DFT results

According to MACE-MPA-0 (machine-learned potential), AuCuSb2O2Se2 (P-4m2) has a ΔH_f of -0.6 eV/atom. As measured, Mn3Si (cubic, Fm-3m) has a formation enthalpy of -0.2863 eV/atom (298 K). According to HSE06, Mn3Si (Pm-3n) (remark: doubtful) has a ΔH_f of 0.1 eV/atom. According to vdW-DF, ReNi7 (P-6m2) (remark: doubtful: it includes the strain energy of another functional's geometry) has a ΔH_f of 0.1 eV/atom. According to r²SCAN+D3(BJ), RbZn2I5 (C2) (remark: doubtful: it includes the strain energy of another functional's geometry) has a ΔH_f of -1.2 eV/atom. According to SevenNet-l3i5 (machine-learned potential), ScPdGa (Pnma) has a ΔH_f of -0.8 eV/atom. At the PET-OMAD-S (machine-learned potential) level, InSnSb (R3m) shows a ΔH_f of 0.0 eV/atom. At the PET-OMat-S (machine-learned potential) level, YPtMn (Pmma) (remark: not the ground state; doubtful: it relaxed to a cell whose proportions differ from the given one's by over 8%) shows a ΔH_f of -0.5 eV/atom. According to r²SCAN+rVV10, Pd12In3Sn (P4/mmm) has a ΔH_f of -0.5 eV/atom.